Computed values

[r2SCAN with HSE06 band edges] Lu on SiGe(001): electron Schottky barrier = 0.221 eV, hole Schottky barrier = 0.813 eV
[r2SCAN+rVV10 with HSE06 band edges] Im-3m Mo(110) on P63mc BeO(11-20) (remark: this method failed a lab check: a barrier's change between two metals on one substrate): electron Schottky barrier = 4.89 eV, hole Schottky barrier = 4.71 eV
[r2SCAN+rVV10 with HSE06 band edges] CaO(100) (Fm-3m) contacted by Ti3Se4(10-10) (P6_3/m) (remark: this method failed a lab check: a barrier's change between two metals on one substrate): electron Schottky barrier = 1.27 eV, hole Schottky barrier = 4.04 eV
[r2SCAN+rVV10 with HSE06 band edges] LiI(100) (Fm-3m) contacted by YPt3(111) (Pm-3m) (remark: this method failed a lab check: a barrier's change between two metals on one substrate): electron Schottky barrier = 2.71 eV, hole Schottky barrier = 2.26 eV
[r2SCAN+rVV10 with HSE06 band edges] SrO(100) (Fm-3m) contacted by PrMg(100) (Pm-3m) (remark: this method failed a lab check: a barrier's change between two metals on one substrate; 4f levels left out): electron Schottky barrier = 0.837 eV, hole Schottky barrier = 3.94 eV
[r2SCAN with HSE06 band edges] Pd in contact with InAs(001) (remark: this method failed a lab check: a barrier's change between two contacts on one III–V crystal; this method failed a lab check: a barrier's change between two nitrides or other such compounds on Si or Ge): electron Schottky barrier = -0.324 eV, hole Schottky barrier = 0.574 eV
[r2SCAN+rVV10 with HSE06 band edges] ZnO(11-20) (P6_3mc) contacted by Ag(111) (Fm-3m) (remark: this method failed a lab check: a barrier's change between two metals on one substrate): electron Schottky barrier = 0.434 eV, hole Schottky barrier = 2.09 eV; vs observed: Ag on ZnO: Schottky barrier for electrons 1 eV (single crystal, (000-1) face, O face, silver oxide contact)
[r2SCAN with HSE06 band edges] Y3Si5 in contact with Cd2SeTe(110) (remark: this method failed a lab check: a barrier's change between two contacts on one III–V crystal; this method failed a lab check: a barrier's change between two nitrides or other such compounds on Si or Ge): electron Schottky barrier = -0.375 eV, hole Schottky barrier = 1.47 eV
[r2SCAN+rVV10 with HSE06 band edges] CaO2H2(0001) (P-3m1) contacted by Zr2InN(0001) (P6_3/mmc) (remark: this method failed a lab check: a barrier's change between two metals on one substrate): electron Schottky barrier = 1.52 eV, hole Schottky barrier = 4.62 eV
[r2SCAN with HSE06 band edges] Sb in contact with InGaAs2(001) (remark: this method failed a lab check: a barrier's change between two contacts on one III–V crystal; this method failed a lab check: a barrier's change between two nitrides or other such compounds on Si or Ge): electron Schottky barrier = -0.221 eV, hole Schottky barrier = 0.740 eV
[r2SCAN+rVV10 with HSE06 band edges] CdF2(111) (Fm-3m) contacted by NdCd(100) (Pm-3m), coincidence cell 3 (remark: this method failed a lab check: a barrier's change between two metals on one substrate; 4f levels left out): electron Schottky barrier = 0.140 eV, hole Schottky barrier = 5.08 eV
[r2SCAN+rVV10 with HSE06 band edges] AlP(110) (F-43m) contacted by MnGa(110) (P4/mmm), coincidence cell 2 (remark: this method failed a lab check: a barrier's change between two metals on one substrate): electron Schottky barrier = 0.668 eV, hole Schottky barrier = 1.60 eV
[r2SCAN+rVV10 with HSE06 band edges] GaPO4(0001) (P3_121) contacted by Co(10-10) (P6_3/mmc), coincidence cell 2 (remark: this method failed a lab check: a barrier's change between two metals on one substrate): electron Schottky barrier = 1.98 eV, hole Schottky barrier = 4.73 eV
[r2SCAN with HSE06 band edges] Ni3Si in contact with SiGe(110): electron Schottky barrier = 0.666 eV, hole Schottky barrier = 0.369 eV
[r2SCAN+rVV10 with HSE06 band edges] CaSnO3(001) (Pnma) contacted by FeCo(110) (Pm-3m) (remark: this method failed a lab check: a barrier's change between two metals on one substrate): electron Schottky barrier = 0.380 eV, hole Schottky barrier = 3.83 eV
[r2SCAN+rVV10 with HSE06 band edges] KBr(100) (Fm-3m) contacted by TiW(110) (Fd-3m) [bcc (110)], coincidence cell 2 (remark: this method failed a lab check: a barrier's change between two metals on one substrate): electron Schottky barrier = 0.969 eV, hole Schottky barrier = 4.55 eV